Computed values

Calculations on the reaction Ir(C2H4)2(acac)* → Ir(C2H4)2* + acac* on Ir(111) precovered with 6.2 CH3 per nm² (1.61 nm² cell, acac: acetylacetonate) with RPBE//rev-vdW-DF2 (remark: the reactant is unbound in this method, so this means little) yield an activation barrier relative to the adsorbed reactant of 4.66 eV. Calculations on Ru(CH3C(CH2)CH3)Cl(CO)3(ad) → RuCl(CO)3(ad) + CH3C(CH2)CH3(ad) on RuAl(110) (Al/Ru termination) with optB88-vdW//rev-vdW-DF2 (remark: the same calculation in rev-vdW-DF2 missed its lab check; a ligand is bound by another atom than usual; the barrier may be far too high, as the path may not begin at the reactant's lowest pose) yield an activation barrier relative to the adsorbed reactant of 1.21 eV. Calculations on the reaction Ru(chd)(CO)3* → Ru(chd)(CO)2* + CO* on Ru(0001) precovered with 7.5 CO per nm² (1.59 nm² cell, chd: 1,3-cyclohexadiene) with r2SCAN+rVV10//rev-vdW-DF2 (remark: the same calculation in rev-vdW-DF2 missed its lab check on clean surfaces' barriers) yield an activation barrier relative to the adsorbed reactant of 0.32 eV, a transition-state energy relative to the gas-phase reactant of -3.69 eV and an E_TS(covered) − E_TS(clean), both relative to the gas phase of 0.47 eV. With optB88-vdW//rev-vdW-DF2, we obtain for the dissociation of Rh(acac)3* into Rh(acac)2* and acac* on Rh(211) with 5.6 preadsorbed O atoms per nm² (1.78 nm² cell, acac: acetylacetonate) (remark: the same calculation in rev-vdW-DF2 missed its lab check on clean surfaces' barriers; DFT didn't follow the whole path) an activation barrier relative to the adsorbed reactant of 1.05 eV.